Calculated properties

formula & space group & theory & result \\
\hline
NiIr2 & P4/mmm & r2SCAN meta-GGA & shear modulus 174 GPa; Young's modulus 442 GPa \\
Be2(SO4)F2 & I-42m & r2SCAN meta-GGA & net moment 0.0 μB per atom \\